| Compound | System | Method | Remark | Result |
|---|---|---|---|---|
| bare Ru(0001) | reaction Al(iBu)3 → Al(iBu)2* + iBu* (Al(iBu)3 = triisobutylaluminium) at a full inhibitor layer of butanethiol (bound by BuSH → C4H9S* + ½ H2; 5.7 per nm²), 1.57 nm² cell, gas at 10 Pa | transition-state theory on optB88-vdW//r2SCAN+rVV10 | not checked against measurements; a surface atom is drawn up, over an unknown barrier; from a constrained structure, not a true saddle; the final products' energy is unknown; the top may be a constrained point on the way into the layer; with estimated vibrations | log10 of the net rate per site in s⁻¹ at 150 °C, ignoring competing reactions -76.0; log10 of the net rate per site in s⁻¹ at 250 °C, ignoring competing reactions -62.0; log10 of the net rate per site in s⁻¹ at 350 °C, ignoring competing reactions -52.4 |
| amorphous HfO2 with 6.7 OH per nm² | reaction O-H* + Hf(NMe2)4 → O-Hf(NMe2)3* + HNMe2 (Hf(NMe2)4 = tetrakis(dimethylamido)hafnium) at a full inhibitor layer of pinacolborane (bound by HBpin + H* → BC6H12O2* + H2; 3.3 per nm²), less one molecule per cell,, 1.19 nm² cell | r2SCAN+rVV10 | not checked against measurements; a surface atom is drawn up, over an unknown barrier; one patch of a glass that a learned potential made | reaction energy to the adsorbed products, relative to the separated reactants 1.19 eV |
| amorphous SiO$_2$ surface with an OH density of 4.1 nm⁻² | reaction O-[C3H9Si]* + Ir(MeCp)(chd) → O-Ir(chd)* + [C3H9Si]MeCp (Ir(MeCp)(chd) = (1,3-cyclohexadiene)(methylcyclopentadienyl)iridium) at a full inhibitor layer of (dimethylamino)trimethylsilane (bound by SiMe3(NMe2) + H* → SiC3H9* + C2H7N; 2.8 per nm²), less one molecule per cell,, in-plane cell area 1.45 nm², pressure of the gas 10 Pa | transition-state theory on rev-vdW-DF2//r2SCAN+rVV10 | not checked against measurements; from a constrained structure, not a true saddle; one patch of a glass that a learned potential made; the final products' energy is unknown; the slab has a lower form; with estimated vibrations | log10 of the net rate per site in s⁻¹ at 150 °C, ignoring competing reactions -35.5; log10 of the net rate per site in s⁻¹ at 250 °C, ignoring competing reactions -29.1; log10 of the net rate per site in s⁻¹ at 350 °C, ignoring competing reactions -24.7 |
| amorphous Si$_3$N$_4$ with F and NH surface densities of 4.3 and 4.3 nm⁻², respectively | bis(cyclopentadienyl)ruthenium adsorbed, surface cell area 1.16 nm² | transition-state theory on r2SCAN+rVV10 | not checked against measurements; one patch of a glass that a learned potential made; the slab has a lower form | Arrhenius parameter E$_a$ of molecular desorption at 250 °C 0.56 eV; log10 of the pre-exponential factor for molecular desorption in s⁻¹ at 250 °C 16.4; log10 k$_{des}$ (k$_{des}$ in s⁻¹) for desorption of the intact molecule at 150 °C 9.7; log10 k$_{des}$ (k$_{des}$ in s⁻¹) for desorption of the intact molecule at 250 °C 11.0; log10 k$_{des}$ (k$_{des}$ in s⁻¹) for desorption of the intact molecule at 350 °C 11.9; log10 k$_{des}$ (k$_{des}$ in s⁻¹) for desorption of the intact molecule at 450 °C 12.5 |
| bare cubic TaN(100), distorted | inhibitor layer of 3-hexyne (bound by hexyne → C6H9* + ½ H2), 1.54 nm² cell | optB88-vdW//r2SCAN+rVV10 | r2SCAN+rVV10 missed its lab check on layers' densities and losses; its electronic state is in doubt | θ$_{sat}$, until sites run out or further molecules gain over 1.5 eV less than the first 3.2 molecules per nm² |
| bare TiN(100) | reaction [C2H5S2]* + Ru(EtCp)2 → EtCp* + [C2H5S2]Ru(EtCp)* (Ru(EtCp)2 = bis(ethylcyclopentadienyl)ruthenium) at a full inhibitor layer of 1,2-ethanedithiol (bound by ethanedithiol → C2H5S2* + ½ H2; 3.4 per nm²), less one molecule per cell,, 1.78 nm² cell | optB88-vdW//r2SCAN+rVV10 | not checked against measurements; an unconfirmed saddle; other bonds change too; the reference layer relaxed to a lower form | transition-state energy relative to the separated reactants 0.84 eV; E$_{TS}$ − E$_{IS}$, with the adsorbed state as initial state (IS) 2.23 eV |
| Si0.5Ge0.5(100), with OH on each dimer's Si and H on its Ge, on alternate sides of the row | reaction O-H* + MoOCl4 → O-MoOCl3* + HCl, 1.22 nm² cell | optB88-vdW//r2SCAN+rVV10 | r2SCAN+rVV10 missed its lab check on barriers; one random arrangement of the alloy | transition-state energy relative to the separated reactants -1.08 eV |
| amorphous Al$_2$O$_3$ surface with 7.2 OH per nm², after dissociative adsorption Ru(chd)(CO)$_3$ → Ru(chd)(CO)$_2$* + CO | H2 adsorbed, in-plane cell area 1.11 nm², pressure of the gas 10 Pa | transition-state theory on HSE06-D3(BJ)//r2SCAN+rVV10 | not checked against measurements; one patch of a glass that a learned potential made; the slab has a lower form | base-10 logarithm of the equilibrium fractional coverage of the intact adsorbate at 250 °C, without reactions -7.7 |
| Mo (110), bare | MoCl5 adsorbed on a full inhibitor layer of pinacolborane (bound by HBpin → BC6H12O2* + ½ H2; 2.6 per nm²), surface cell area 1.54 nm² | transition-state theory on rev-vdW-DF2//r2SCAN+rVV10 | not checked against measurements; each molecule is taken to wait as the bound ion; the adsorbed precursor is ionized, so this holds only at about one per cell; with estimated vibrations | log10 k$_{des}$ (k$_{des}$ in s⁻¹) for desorption of the intact molecule at 250 °C 0.5 |
| bare NiAl(110) | tetrakis(dimethylamido)hafnium adsorbed on a full inhibitor layer of butanethiol (bound by BuSH → C4H9S* + ½ H2; 6.5 per nm²), less one molecule per cell,, 0.92 nm² cell, gas at 10 Pa | transition-state theory on r2SCAN+rVV10 | not checked against measurements; the reference layer relaxed to a lower form; with estimated vibrations | base-10 logarithm of the equilibrium fractional coverage of the intact adsorbate at 250 °C, without reactions -7.9 |
| wurtzite CoO(0001) with 5.7 bridging OH per nm² (a model of cobalt's native oxide), carrying the product of Mo(CO)6 → Mo(CO)5* + CO | H2 adsorbed, surface cell area 1.40 nm² | optB88-vdW//r2SCAN+rVV10 | not checked against measurements; this method nearly closes the oxide's gap | non-dissociative adsorption energy (negative if bound) -0.11 eV |
| W (110), bare | (tert-butylimido)tris(dimethylamido)tantalum adsorbed on a full inhibitor layer of aniline (bound by aniline → C6H6N* + ½ H2; 2.7 per nm²), surface cell area 1.48 nm² | r2SCAN+rVV10 | not checked against measurements | non-dissociative adsorption energy (negative if bound) -1.02 eV |